low-density a-InGaZnO4 (ρ = 5.24 g/cm³), O atom (bonded to 1 Ga and 2 Zn; 3.02 Å from the defect) at an O vacancy holding two H (charge 0; as two H on metals; the missing O was bonded to 2 Ga and 1 Zn; nearest metals Ga at 1.7 Å, Ga at 1.9 Å, Zn at 3.4 Å, In at 3.9 Å and Ga at 4.1 Å) by r²SCAN (remark: not checked against measurements; a learned potential made the glass; with the core hole its sign may differ) → O 1s XPS binding energy shift (initial-state approximation) referenced to the mean of all O sites in the defect-free film -0.09 eV, initial-state chemical shift of the O 1s XPS binding energy from the same atom's defect-free value 0.05 eV
AlIr in Pm-3m, no. 221, Ir-on-Al antisite defect (Ir_Al) by PBEsol + dilute-defect thermodynamics (remark: not checked against measurements; pairs of vacancies form at almost no cost in this crystal) → Arrhenius formation energy at 300 °C at exact stoichiometry 2.72 eV, effective formation energy at 300 °C with 0.2 at.% excess Al 2.94 eV, effective formation energy at 300 °C with 0.2 at.% excess Ir 2.50 eV
CH3Cl* -> CH3* + Cl* on RhSi(011) with the MnP structure, Si-terminated, in the b < a < c setting by harmonic transition-state theory on optB88-vdW//rev-vdW-DF2 (remark: the same calculation in rev-vdW-DF2 missed its lab check on barriers) → log10 of the forward rate constant in s⁻¹ at 200 °C 5.8, log10 of the forward rate constant in s⁻¹ at 300 °C 6.9, log10 of the forward rate constant in s⁻¹ at 400 °C 7.7, log₁₀(k_−1/s⁻¹), reverse step, per site with θ = 1 for each reacting adsorbate, T = 300 °C -10.2, log10 of the reactive sticking coefficient at 300 °C -4.0
vacancy-compensated Er-doped Pca2₁ ZrO2, Er on 18.8% of cation sites and vacancies on 4.69% of O sites, cell and ions relaxed to zero stress, single Zr26Er6O61 SQS cell by GGA-PBEsol (remark: not checked against measurements; the polar phase is strongly distorted; a more distorted form of the stress-free polar phase is lower) → average high-frequency dielectric constant ε∞ 5.24
gaseous MoCl2(PMe3), name: dichloro(trimethylphosphine)molybdenum by ωB97X-D3(BJ) → ZPVE 3.203 eV
gas-phase dissociative ionization e⁻ + TaMe → Ta + CH3⁺ + 2 e⁻ by PBE0-D3(BJ)//ωB97X-D3(BJ) (remark: not checked against measurements; an atom's spin-orbit lowering may be too small) → thermochemical reaction threshold ΔE(0 K) 12.53 eV
gaseous MoCl3I, name: trichloroiodomolybdenum by ωB97M-V without VV10//ωB97X-D3(BJ) → electric dipole moment 0.23 D
V_O defect in amorphous In-Ga-Zn oxide, In/Ga/Zn = 2/1/3, independent structural model 7 with 162 atoms by DD-PBE0 + transition-state theory with r²SCAN prefactors (remark: a learned potential made the glass; not checked against measurements) → Ea of defect diffusion in charge state +2, 100–400 °C 1.43 eV, log10 of the Arrhenius prefactor of the diffusivity in cm²/s for charge +2 between 100 and 400 °C -1.0
zincblende SiGe, Cd substitutional on Si (Cd_Si), atomically ordered alloy, global-minimum geometry for each charge state q by r²SCAN (remark: not checked against measurements) → defect relaxation volume in charge state -1 at EF = E_VBM 11.2 Å^3, charge-state -1 relaxation volume, Fermi level pinned to the conduction band edge 14.0 Å^3, slope of defect formation energy vs. (001) biaxial tensile strain, charge state -1, Fermi level at VBM -77 meV/%, strain sensitivity of the defect formation energy under [110] uniaxial tensile stress, signed minimum over orientations (q = -1, Fermi level at VBM) -63 meV/%, strain coefficient of the formation energy (tension positive) for uniaxial loading along [110] with free lateral relaxation, most positive over orientations, charge -1, Fermi level at EV -11 meV/%
amorphous In-Zn oxide (In:Zn = 1:5), O atom (bonded to 5 Zn; 2.96 Å from the defect) at interstitial H (charge +1; as a hydroxyl; nearest metals Zn at 2.4 Å, Zn at 2.5 Å, Zn at 2.5 Å, Zn at 2.6 Å and Zn at 2.7 Å) by r²SCAN (remark: not checked against measurements; a learned potential made the glass; includes a lasting rearrangement of the glass; without the cell's charged background, about 0.2 eV higher per unit of positive charge; with the core hole its sign may differ) → O 1s XPS binding energy shift (initial-state approximation) referenced to the mean of all O sites in the defect-free film 0.22 eV, initial-state chemical shift of the O 1s XPS binding energy from the same atom's defect-free value 0.02 eV
boron-doped amorphous silica (4 B per 15 Si, Si30B8O72 supercell), reaction B-O + HF → B-F + H-O of one molecule with one B-O bond, 3-bond average, typical sites by rev-vdW-DF2 on r²SCAN+rVV10 geometries (remark: barely checked against measurements; the glass is a bond-switching model; probably about 0.2 eV too low, to judge by coupled cluster on molecules; at some sites the attacked bond doesn't fully break) → ΔE‡ (relative to the separated gas molecule and glass) 0.67 eV, activation energy Ea from the lowest-energy pre-reaction state at the bond 1.04 eV
amorphous In-Ga-Zn oxide (In:Ga:Zn = 1:2:1), H atom (neighbours Zn at 1.60 Å (which has 4 O); nearest O at 2.30 and 2.45 Å) at interstitial H (charge 0; as H on metal; nearest metals Zn at 1.6 Å, Ga at 2.6 Å, Zn at 3.2 Å, Ga at 3.4 Å and In at 3.4 Å) by r²SCAN (remark: a learned potential made the glass; the structure isn't a minimum in HSE06; this form is never the stable one in HSE06) → ¹H Fermi contact hyperfine coupling 770 MHz, weakest principal hyperfine coupling to the hydrogen-1 nucleus 767 MHz, middle eigenvalue of the ¹H hyperfine matrix (ordered by magnitude) 770 MHz, principal hyperfine parameter Aii of ¹H (largest in magnitude) 772 MHz
a-Al2O3 with a surface OH coverage of 7.2 per nm², tricarbonyl(trimethylenemethane)ruthenium adsorbed on a full inhibitor layer of acetic acid (bound by AcOH + OH* → C2H3O2* + H2O; 5.4 per nm²), lateral cell area: 1.11 nm² by transition-state theory on r²SCAN+rVV10 (remark: not checked against measurements; one patch of a glass that a learned potential made; the reference layer relaxed to a lower form; the slab has a lower form; with estimated vibrations) → log10(k_des/s⁻¹) for molecular desorption at 150 °C 12.3
OsSi in Pm-3m, randomly placed Os atoms on Si sites, 6.1 per 100 lattice sites, or 12% of the Si sites by GGA-PBEsol → typical Si–Si nearest-neighbor distance 2.89 Å, typical distance d(Si–Os) to the closest Os atom 2.46 Å, typical Os–Os nearest-neighbor distance 2.75 Å
isolated neutral S–Cs atom pair, lowest state identified, atoms colliding head-on, vs. initial relative kinetic energy by scalar-relativistic PBE0 (remark: not checked against measurements) → apsis of the collision at 1 eV 2.020 Å, apsis of the collision at 3 eV 1.908 Å, apsis of the collision at 10 eV 1.693 Å, apsis of the collision at 30 eV 1.440 Å, apsis of the collision at 100 eV 1.140 Å, apsis of the collision at 300 eV 0.846 Å
adsorbate-free W(110), surface W atom (bonded to 10 W, and to C of the adsorbate; level with the adsorbate-free surface's top heavy atom) beside intact adsorbed 1,2,4-triazole, areal coverage of 0.88 per square nanometer by RPBE ΔSCF on r²SCAN+rVV10 geometries (remark: its lab check passed, but had no case like this) → W 4f7/2 core-electron binding energy (CEBE) from EF on a scale anchored to one measured line 31.18 eV, W 4f7/2 BE shift from the substrate signal -0.21 eV
gas-phase reaction SiBr(NMe2)3 → Si(NMe2)3 + Br by a collision-limit estimate on CCSD(T)//PBE0-D3(BJ) (remark: not checked against measurements) → log₁₀ of the upper-bound high-pressure-limit rate coefficient in s⁻¹ at 200 °C -30.0, log₁₀ of the upper-bound high-pressure-limit rate coefficient in s⁻¹ at 300 °C -21.8, log₁₀ of the upper-bound high-pressure-limit rate coefficient in s⁻¹ at 400 °C -16.1
Ir in Fm-3m, no. 225, isolated 0.44 nm thick (111) slab, 2 monolayers by PBEsol + non-self-consistent spin-orbit coupling on rescaled r²SCAN geometries → density of states at the Fermi level 1.46 states/(eV atom)
Cr substituting for N in free-standing single-layer h-BN by r²SCAN+rVV10 (remark: depends on the cell's size; not checked against measurements) → formation energy when neutral (from bcc Cr and N2 gas) 9.72 eV
Cl atom elimination from NbOCl3 upon gas-phase electron capture to leave the NbOCl2⁻ anion by PBE0-D3(BJ)//ωB97X-D3(BJ) (remark: not checked against measurements; a ground state's spin is unsure) → thermochemical reaction threshold ΔE(0 K) 2.35 eV
amorphous In-Ga oxide (In:Ga = 3:1), O atom (bonded to 2 In and 1 Ga at 1.90 to 2.05 Å), defect-free, quenched sample 1 by r²SCAN (remark: such values missed their lab check; a learned potential made the glass) → ¹⁷O quadrupole coupling constant (C_Q) 5.86 MHz, asymmetry parameter η of the electric field gradient tensor 0.02
e + NbOF3 → F + NbOF2+ + 2e (dissociative ionization, gas phase) by ωB97M-V//ωB97X-D3(BJ) (remark: not checked against measurements) → thermochemical reaction threshold ΔE(0 K) 15.01 eV
gas-phase dissociative electron attachment e⁻ + Si(NH2)(NMe2) → Si(NH2)⁻ + NMe2 by CCSD(T)//ωB97X-D3(BJ) (remark: not checked against measurements; a ground state's spin is unsure) → thermochemical reaction threshold ΔE(0 K) 3.76 eV
initially bare Ni(100), after adsorbing 4.2 S per nm², reaction 1/2 S2(g) → S(surface), 0.96 nm² cell by r²SCAN+rVV10 (remark: this method missed its lab check) → coverage-averaged reaction energy, 0 → this coverage -3.77 eV, interval-averaged reaction energy (coverage from 1.0/nm² to the current coverage) -3.77 eV
amorphous SiO2 with 4.1 OH per nm², C atom (in C2H6Al; bonded to 3 H and Al; one of 2 alike) of reacted AlMe3 (split into C2H6Al (on O) and CH3 (on Si)), coverage 0.69 per nm² by r²SCAN ΔSCF on r²SCAN+rVV10 geometries (remark: its lab check passed, but had no case like this; one small patch, and a learned potential made the glass; the surface is metastable, as it has a lower form; other products may be lower) → C 1s XPS peak position on a binding-energy scale zeroed at the adsorbate-free surface's vacuum level and calibrated with one measured line 288.84 eV
wurtzite-structure AlN with 33.3% of its cation sites occupied by Lu, (0001) film, εxx = εyy = +1%, single SQS cell (Al32Lu16N48), single ferroelectric domain by r²SCAN+rVV10 → clamped-ion contribution to the piezoelectric constant e33 -0.42 C m⁻², e33 − e33^(0), with e33^(0) the clamped-ion term 2.85 C m⁻², frozen-ion elastic constant C33 359 GPa
interstitial O in amorphous In-Ga-Zn oxide (In:Ga:Zn = 1:3:6), at a site where it rests at charge 0 as a peroxide ion, with O bonded to Zn at 1.92 Å, Zn at 1.95 Å, Zn at 2.24 Å, and O bonded to Zn at 1.98 Å, Zn at 2.10 Å by r²SCAN (remark: a learned potential made the glass; not checked against measurements, and a related check on crystals missed; the RPA puts such levels lower in energy; one site in one model; includes a lasting rearrangement of the glass) → (2-/0) charge transition level below the CBM 0.92 eV
amorphous phase of In-Ga-Zn-O with 1:1:4 cation stoichiometry, Zn atom (with a share of the trapped electrons; neighbours O at 1.89, 2.02 and 2.06 Å; nearest metal Ga at 2.35 Å; 2.35 Å from the defect) at interstitial H (charge -1; as a hydroxyl; nearest metals Zn at 2.3 Å, In at 2.6 Å, Ga at 2.7 Å, In at 2.8 Å and Ga at 2.8 Å) by HSE06 ΔSCF on r²SCAN geometries (remark: not checked against measurements; a learned potential made the glass; it may ionize in a larger cell; metals trap two of the electrons, and in HSE06 such forms are almost never as stable as charge +1; without the cell's charged background, about 0.2 eV higher per unit of positive charge) → zinc 2p core-level binding energy minus its mean value in the film without defects -0.18 eV
ZrHfO4 in P-1, no. 2, Sb substitutional on Hf (Sb_Hf), ordered phase of the alloy by DD-RSH-CAM → nearest-neighbour Sb–O distance, charge state +1 1.95 Å, displacement of Sb from the lattice site in charge state +1 0.18 Å, nearest-neighbour Sb–O distance, charge state -1 2.01 Å, displacement of Sb from the lattice site in charge state -1 0.22 Å
borophosphosilicate glass with three B and two P to 14 Si (modelled as Si28B6P4O75), reaction P-O + HF → P-F + H-O of one molecule with one P-O bond, at the bond with the lowest transition state found by rev-vdW-DF2 on r²SCAN+rVV10 geometries (remark: barely checked against measurements; the glass is a bond-switching model; probably about 0.2 eV too low, to judge by coupled cluster on molecules; the molecule may have easier ways to react; a higher saddle may lie on the way; the H passes by way of another atom) → activation energy Ea from the lowest-energy pre-reaction state at the bond 0.99 eV
amorphous In-Ga-Zn oxide (In:Ga:Zn = 3:1:1), In atom (bonded to 6 O; 3.89 Å from the defect) at an O vacancy holding one H (charge -1; as H on metal; the missing O was bonded to 3 In and 1 Ga; nearest metals Ga at 1.4 Å, In at 2.0 Å, In at 2.5 Å, In at 3.6 Å and Ga at 3.9 Å) by r²SCAN (remark: such values missed their lab check, which had only other elements; a learned potential made the glass; metals trap two of the electrons, and in HSE06 such forms are almost never as stable as charge +1) → nuclear quadrupole interaction constant C_Q(¹¹⁵In) 163 MHz, asymmetry parameter η of the electric field gradient tensor 0.78
an isolated pair of neutral Kr and Rb atoms, lowest electronic state found, head-on collision, by centre-of-mass energy by scalar-relativistic ωB97M-V (remark: not checked against measurements) → apsis of the collision at 1000 eV 0.627 Å, apsis of the collision at 3000 eV 0.4429 Å